Within r²SCAN+D4, the (11-20) face of B4 MgO (film thickness 16.5 Å) is found to have a specific surface energy of 1.63 J m⁻². When MgO (Fm-3m) is measured, the mean surface energy is 1.2 J/m² (approximate experimental value). ZnMgF₄ (P-42₁m) was studied in SevenNet-0 (machine-learned potential), where its formation energy from the elements equals -2.90 eV atom⁻¹. Within r2SCAN, a Zn-on-Al substitution (6-fold site) in delta-Al₃Pd₂ (P-3m1) (sublattice concentration 1/18) is found to have an electronic DOS in a window of about ±0.4 eV centered on the Fermi energy of 0.236 states/eV per atom. A 2D form of Ga₂SeS (P-3m1) (4 ML) was studied in PBE+D3(BJ), where its mean nearest-neighbour (NN) spacing equals 2.409 Å, its vertical height h between the lowest and highest atoms equals 28.30 Å and its average spacing between adjacent layers equals 7.889 Å. A 2D form of InS (C2/m) (2 ML) was studied in PBEsol+D3, where its cleavage energy equals 0.72 J m⁻². Within PBEsol, an Au-on-Ni substitution in C15b Ni₄MgCa (sublattice concentration 1/16) is found to have a substitution energy of -0.58 eV. The (11-20) surface of Ca2NBr (R-3m) (3.7 Å film) was studied in PBE+D3, where its valence band maximum below the vacuum level equals 2.95 eV. The (111) face of bcc Fe (film thickness 9.7 Å) was studied in PBEsol, where its specific surface energy equals 3.20 J m⁻². Experiment gives Fe (δ, Im-3m) a mean surface energy of 2.22 J/m² (high temperature, near melting point). Within HSE06@PBE, the (100) face of In₅P₄As (Imm2) (film thickness 6.4 Å) is found to have a calculated E_g of 1.22 eV. A Bi-on-Ni substitution in NiO (R-3m) ((0001)-oriented, in-plane biaxial strain of -3%, 1 of 14 sites doped) was studied in LAK (remark: doubtful: the moment doesn't fit the electron count, so bands are partly filled on this k-mesh), where its total spin moment per cell equals 2.402 Bohr magnetons and its maximum site-projected spin moment equals 1.579 Bohr magnetons. Within WC, a Ge-on-P substitution (next to 1 Al and 3 Ga) in AlGa₂P₂Sb (P3m1) (sublattice concentration 1/8) is found to have a calculated highest occupied to lowest unoccupied eigenvalue gap of 0.000 eV. Within PBE, In₃Ni₂ (P-3m1) is found to have an a-axis length of 4.440 Å, a c lattice constant of 5.350 Å, a density of 8.396 g/cm^3, a mean nearest-neighbour (NN) spacing of 2.652 Å and an average distance between In and its 6 nearest neighbours of 2.754 Å. When it is measured, a = 4.39, c = 5.3 Å (δ', D5_13).